DFT results

With BEEF-vdW, we obtain for Te at the Se position (site 2 of 3) in Pt2ZrS3Se3 [P3m1, #156] (1 out of 12) (remark: doubtful: it relaxed to a cell whose proportions differ from the given one's by over 8%) a ΔE_sub of 0.22 eV.
With optPBE-vdW, we obtain for a neutral Si-on-Ni antisite in MnP-type NiSi [Pnma, #62] (periodic cell with 32 atoms) an electronic DOS in a window of about ±0.4 eV centered on the Fermi energy of 0.340 states/eV per atom.
With HSE06 hybrid DFT, we obtain for Sn at the Bi position in Bi3Zr4 [I-43d, #220] (1 out of 12) a ΔE_sub of -0.39 eV.
With MACE-MPA-0 (machine-learned potential), we obtain for Cd substituting for Ga in Ag2GaBO4 [I-4] (1 in 5) a ΔE_sub of 2.43 eV.
Calculations on Sc6S2Se [C2/m, #12] with r2SCAN meta-GGA yield a volume of 20.1 Å^3/atom.
Calculations on Ta3Sr2NaO9 [P-3m1, #164] with DFT (PBEsol) yield a unit-cell edge length a of 5.650 Å and a unit-cell parameter c of 6.915 Å.
Calculations on Lu at the Y position (14-fold site) in Y2La2O [P4/mmm, #123] (1 out of 12) with r2SCAN meta-GGA yield a ΔE_sub of 0.00 eV.
With DFT (PBEsol), we obtain for a freestanding sheet of SnW2S4Se2 (remark: doubtful) an electron affinity χ of 5.10 eV.
Calculations on the Co3Fe4(101) surface [I4/mmm, #139] (t_film = 8.3 Å) with r2SCAN meta-GGA yield a magnetic moment per atom of 2.48 μ_B/atom.
Calculations on the Al3Pd(100) surface [Pnma, #62] (t_film = 13.4 Å) with r²SCAN+D3(BJ) (remark: doubtful) yield an electronic DOS in a window of about ±0.2 eV centered on the Fermi energy of 0.325 states/eV per atom.
With r²SCAN+rVV10, we obtain for the Ni3Pt(100) surface [I4/mmm, #139] (t_film = 5.4 Å) an E_vac − EF of 5.12 eV.
Calculations on the AgMgF4(001) surface [P2_1/c, #14] (t_film = 5.4 Å) with DFT (PBEsol) yield an electronic DOS in a window of about ±0.2 eV centered on the Fermi energy of 0.693 states/eV per atom.
With r²SCAN+D3(BJ)-ATM, we obtain for FrLiMgTe2 [I-4m2] an electron effective mass m* of 0.38 mₑ.
Calculations on a neutral Ti vacancy (12-fold site) in TiW [R3] (32-atom cell) with HSE06 hybrid DFT (remark: doubtful: the average over energy may be far from the value at the Fermi level itself, and can even change the other way) yield an electronic DOS in a window of about ±0.4 eV centered on the Fermi energy of 0.679 states/eV per atom.
With DFT (PBEsol), we obtain for a neutral Si self-interstitial in SnSi3 [P3m1, #156] (48-site supercell, μ_Si at the Si-rich limit) a defect formation enthalpy ΔHf of 1.62 eV.
With r2SCAN meta-GGA, we obtain for the (110) surface of Pt5Au [P4/mmm] (7.9 Å film) an electronic DOS in a window of about ±0.2 eV centered on the Fermi energy of 1.364 states/eV per atom.
Calculations on hexagonal GaNaCs2F6 with HSE06 hybrid DFT yield a theoretical maximum gap around the Fermi energy of 8.466 eV and a theoretical energy of the lowest unoccupied state relative to the highest occupied state of 8.466 eV.
Calculations on a (100)-oriented film of NbRb2O3F (≈10 Å thick, Rb → Cs substitution at the outermost Rb sites) with optB88-vdW yield an IP of 3.83 eV.
Calculations on the Heusler AlCu2Sc(110) surface (t_film = 8.7 Å) with HSE06 hybrid DFT yield an electronic DOS in a window of about ±0.2 eV centered on the Fermi energy of 0.360 states/eV per atom.
Calculations on the Rb4SSe(101) surface [P4/mmm, #123] (t_film = 9.0 Å) with r²SCAN+D3(BJ) yield a γ_surf of 0.23 J m⁻².
With DFT (PBEsol), we obtain for CsAcTe2 [R-3m] a Debye characteristic temperature from elastic data of 143.1 K.
With MACE-MPA-0 (machine-learned potential), we obtain for Sn2ZnCdSb4 [Ama2, #40] a Debye characteristic temperature from elastic data of 141.5 K.
With r2SCAN meta-GGA, we obtain for Mg at the In position in SnInSb [P3m1, #156] (1 out of 9) an electronic DOS in a window of about ±0.4 eV centered on the Fermi energy of 0.420 states/eV per atom.
With DFT (PBEsol), we obtain for a neutral missing S atom in Zr4P3S [R-3m, #166] (supercell size: 32 atoms, reference: pure elements) a defect formation enthalpy ΔHf of 2.83 eV.
With r²SCAN+SOC, we obtain for V7Ru [Im-3m] an electronic DOS in a window of about ±0.4 eV centered on the Fermi energy of 1.266 states/eV per atom.
Calculations on the (100) surface of Zn2SnGeAs4 [I-4] (8.6 Å film) with DFT (PBEsol) yield an IP of 4.91 eV.
With PET-OMat-S (machine-learned potential), we obtain for the Zn3Cu2Au3(10-10) surface [P-62m, #189] (t_film = 18.1 Å) a γ_surf of 0.87 J m⁻².
Calculations on Te at the P position in AlCu5P [P4/mmm, #123] (1 out of 4) with r2SCAN meta-GGA yield a unit-cell edge length a of 3.806 Å, a unit-cell parameter c of 6.425 Å, a mean dopant–neighbour distance over the 8 closest atoms of 2.544 Å and a per-atom volume change ΔV/V0 of 4.682 %.
Calculations on the (100) surface of ZrIrSi [Pnma] (9.8 Å film) with r²SCAN+SOC yield an E_vac − EF of 4.83 eV.
With vdW-DF, we obtain for Cs at the Ba position (6-fold site) in MoBa3O6 [P2_1/c, #14] (1 out of 12) a net spin magnetisation per cell of 1 μB and a highest spin moment of any atom of 0.345 μB.
Calculations on Hf at the Nb position in Nb4O5 [P4_2/nmc, #137] (1 out of 16) with HSEsol yield an electronic DOS in a window of about ±0.4 eV centered on the Fermi energy of 0.183 states/eV per atom.
With DFT (PBEsol), we obtain for Pt4Ru5 [I4/mmm, #139] a theoretical E_gap of 0.00 eV.